{"formula": "(101) surface of α-cristobalite SiO₂ bearing 2.4 trimethylsiloxy and 2.4 OH groups per square nanometer", "case": "C atom (in C2H2; bonded to H and C, and to Si of the surface) of reacted C2H2 (turned into C3H5 (with CH3 from the slab, on Si)), coverage = 0.61/nm2", "xc": "HSE06 ΔSCF on r2SCAN+rVV10 geometries", "remark": "not checked against measurements; one of several forms of this termination; other products may be lower", "BE(C 1s) − BE(C 1s of C bonded to H and C in gaseous C₂H₂) [eV]": -2.99}